* beta-NaFeO2-type magnesium tin nitride: r2SCAN band edge's slope at 300 K (valence edge at a fixed lattice) 0.19 meV/K, band edge's zero point shift (valence edge at a fixed lattice) 107 meV, band edge's shift at 300 K (valence edge at a fixed lattice) 140 meV
* tetragonal ordered MgSn0.5Si0.5P2 in I-4: r2SCAN band edge's slope at 300 K (valence edge at a fixed lattice) 0.23 meV/K, band edge's zero point shift (valence edge at a fixed lattice) 50 meV, band edge's shift at 300 K (valence edge at a fixed lattice) 96 meV
* Zr2TiO6 in P42/mnm: r2SCAN band edge's slope at 300 K (conduction edge at a fixed lattice) -0.03 meV/K, band edge's zero point shift (conduction edge at a fixed lattice) -312 meV, band edge's shift at 300 K (conduction edge at a fixed lattice) -306 meV
* monoclinic GaAlO3 in C2/m: r2SCAN band edge's slope at 300 K (conduction edge at a fixed lattice) -0.26 meV/K, band edge's zero point shift (conduction edge at a fixed lattice) -201 meV, band edge's shift at 300 K (conduction edge at a fixed lattice) -239 meV
* CuPt-ordered In0.5Ga0.5P in R3m: r2SCAN band edge's slope at 300 K (conduction edge at a fixed lattice) -0.15 meV/K, band edge's zero point shift (conduction edge at a fixed lattice) -23 meV, band edge's shift at 300 K (conduction edge at a fixed lattice) -55 meV
* hexagonal Al5C3N in P6_3/mmc: r2SCAN band edge's slope at 300 K (valence edge at a fixed lattice) 0.19 meV/K, band edge's zero point shift (valence edge at a fixed lattice) 152 meV, band edge's shift at 300 K (valence edge at a fixed lattice) 182 meV
* cubic aluminium phosphide: r2SCAN band edge's slope at 300 K (conduction edge at a fixed lattice) -0.13 meV/K, band edge's zero point shift (conduction edge at a fixed lattice) -41 meV, band edge's shift at 300 K (conduction edge at a fixed lattice) -63 meV
* tetragonal Ag2CdSiS4 in I-42m: r2SCAN band edge's slope at 300 K (conduction edge at a fixed lattice) -0.09 meV/K, band edge's zero point shift (conduction edge at a fixed lattice) -38 meV, band edge's shift at 300 K (conduction edge at a fixed lattice) -50 meV
* In2S3 in R-3c: r2SCAN band edge's slope at 300 K (valence edge at a fixed lattice) 0.29 meV/K, band edge's zero point shift (valence edge at a fixed lattice) 65 meV, band edge's shift at 300 K (valence edge at a fixed lattice) 122 meV